Simulation summary

According to HSE, CoAl3 (P-3m1) has a net magnetic moment of 0.27 μB per atom.